Computed values

Within r2SCAN+rVV10, CdBeSe$_2$(110) surface (I-42d) is found to have a surface energy per unit area of 0.57 J/m^2.